We ran LAK on r2SCAN geometries on an O atom (bonded to 2 In and 1 Ga; 2.93 Å from the defect) at an O vacancy holding two H (charge 0; as two H on metals; the missing O was bonded to 1 In and 2 Ga; nearest metals Ga at 1.9 Å, Ga at 2.0 Å, In at 2.2 Å, In at 3.5 Å and Ga at 3.7 Å) in amorphous In-Ga oxide (In:Ga = 1:1) (remark: such values missed their lab check; a learned potential made the glass) and found that its ¹⁷O quadrupole coupling constant (C_Q) is 4.90 MHz. We ran rev-vdW-DF2 on solid In2(dmap)2(Me)4 (molecular crystal, space group P21/c, 4 formula units per primitive cell, an ordered model of a disordered crystal) and found that its mean bond length ⟨d(In–O)⟩ is 2.234 Å, its mean bond length ⟨d(In–C)⟩ is 2.180 Å, its mean bond length ⟨d(In–N)⟩ is 2.593 Å, its shortest intermolecular d(C···H) is 2.66 Å, its minimum intermolecular H–H distance is 2.13 Å and its minimum intermolecular C–C distance is 3.69 Å. When CH$_3$C(CH)CH$_3$* dissociation to CH$_3$C(C)CH$_3$* + H* at the (10-15) surface of ruthenium is calculated with RPBE//rev-vdW-DF2, the transition-state energy relative to the adsorbed reactant is 0.32 eV. When the aqueous conversion of [Hg(CH3N5)(OH)(H2O)2]⁺ (distorted seesaw, singlet, ligand bound by 1 ring N, protonated at ring N) to [Hg(CH3N5)(OH)(H2O)]⁺ (T-shaped, singlet, ligand bound by 1 ring N, protonated at ring N) (balanced by liquid water; ligand, in any protonation state: 5-aminotetrazolate) is calculated with ωB97M-V/SMD//B3LYP-D4 with no outer waters (remark: not checked against measurements), the standard Gibbs free energy change at 25 °C is -5.4 kJ/mol. We ran PBEsol on HSE06 geometries on an N dangling bond (backed by two Si) (charge +1; 1.1 Å into the amorphous Si3N4 from the interface; nearest its centre are N at 0.0 Å, N at 1.7 Å and Si at 1.7 Å) in a stack of SiO$_2$/Si$_3$N$_4$ (model 2) (remark: atoms' shifts narrowly missed their lab check; one small model of the interface) and found that its initial-state shift in the 1s binding energy of one nitrogen atom caused by the defect centered 0.0 Å away is 2.78 eV, its initial-state shift in the 1s binding energy of one nitrogen atom caused by the defect centered 1.7 Å away is 3.92 eV, its mean initial-state Si 2p core-level shift (CLS) in binding energy due to the defect for 2 atoms at 1.7 Å from its centre is 1.62 eV, its initial-state shift in the 1s binding energy of one nitrogen atom caused by the defect centered 3.0 Å away is 1.02 eV, its defect-induced N 1s BE shift without final-state effects (one atom 3.1 Å from the defect center, 3rd highest signed value of the 3 site types there) is 0.92 eV and its initial-state contribution to the defect-induced N 1s binding-energy shift ΔE$_B$ of an individual atom 3.1 Å from the defect center (algebraically 2nd highest of 3 distinct shifts at that distance) is 1.15 eV. When the step MoO(OH)Cl$_2$* + H* → MoOCl$_2$* + H$_2$O* on Mo$_3$Si(110) with Si termination is calculated with harmonic transition-state theory on RPBE//rev-vdW-DF2 (remark: a lower path, on which other bonds change too, may exist; only an estimate, as no saddle converged), the log10(k$_f$/s⁻¹) at 200 °C, per site at unit coverages is -1.1, the log10(k$_f$/s⁻¹) at 300 °C, per site at unit coverages is 1.6, the log10(k$_f$/s⁻¹) at 400 °C, per site at unit coverages is 3.4 and the log10 of the reverse rate constant in s⁻¹ at 300 °C, per site at unit coverages is 1.4. When isolated W atom on a suspended pristine 1H-NbS$_2$ monolayer is calculated with rev-vdW-DF2 (remark: the same calculation in r2SCAN+rVV10 missed its lab check), the binding energy at the most stable site, relative to the free atom (positive = bound) is 7.39 eV, the penetration transition-state energy vs. free atom is -5.04 eV, the relative energy of the deepest site (zero: W atom in its bulk) is 1.35 eV and the ΔE$_{TS}$ for passing through the sheet (ref. bulk W) is 3.70 eV. We ran transition-state theory on ωB97M-V//r2SCAN+rVV10 on H2 adsorbed on OH-terminated amorphous Al$_2$O$_3$ (7.2 groups/nm²) bearing Ru(dmbd)(CO)$_2$* formed from Ru(dmbd)(CO)$_3$ by CO elimination (surface cell area 1.11 nm²) (remark: not checked against measurements; one patch of a glass that a learned potential made; the slab has a lower form) and found that its Arrhenius activation energy E$_a$,des for desorption of the intact molecule, T = 250 °C is 0.03 eV, its log10 k$_{des}$ (k$_{des}$ in s⁻¹) for desorption of the intact molecule at 150 °C is 12.2, its log10 k$_{des}$ (k$_{des}$ in s⁻¹) for desorption of the intact molecule at 250 °C is 12.3, its log10 k$_{des}$ (k$_{des}$ in s⁻¹) for desorption of the intact molecule at 350 °C is 12.3 and its log10 k$_{des}$ (k$_{des}$ in s⁻¹) for desorption of the intact molecule at 450 °C is 12.3. When a vacancy of O next to a vacancy of O in alpha-quartz GeO2 [P3121] (charge -1, spin 1/2, about C2 symmetry, nucleus: Ge with 2 O at 1.83 Å, with the most spin) is calculated with hybrid DFT (HSE06) (remark: the isotropic part lacks core polarization), the ⁷³Ge hyperfine principal value A$_1$ (ordered by increasing magnitude) is -481 MHz, the ⁷³Ge hyperfine principal value A$_2$ (ordered by magnitude) is -488 MHz and the ⁷³Ge principal hyperfine coupling constant (largest in magnitude) is -512 MHz. When monolayer MoS2, after replacing 11.5 S per nm² by Cl (1.40 nm² cell) is calculated with r2SCAN+rVV10, the number of severed backbonds in the slab cell is 0.0. When a Si atom (in SiH3; bonded to 3 H, and to O of the surface) of the adsorbed product of the step O-H* + Si2H6 → O-SiH3* + SiH4 on amorphous SiO$_2$ with a surface OH density of 4.1 nm⁻² (adsorption density 0.69 nm⁻²) is calculated with HSE06 ΔSCF on r2SCAN+rVV10 geometries (remark: its lab check passed, but had no case like this; one small patch, and a learned potential made the glass; the surface is metastable, as it has a lower form; the product may have lower forms), the BE(Si 2p3/2) relative to E$_{vac}$ of the surface prior to adsorption (single-line experimental calibration) is 107.39 eV and the Si 2p3/2 BE shift from the substrate signal is -1.52 eV. When W-doped Σ9 (221)[1-10] symmetric tilt grain boundary of fcc Cu (on the most open Cu site of the GB, 1 solute/0.77 nm²) is calculated with DFT (r2SCAN) (remark: this method missed its lab check), the energy change on moving the solute from a substitutional site in bulk Cu to the segregation site is -0.12 eV.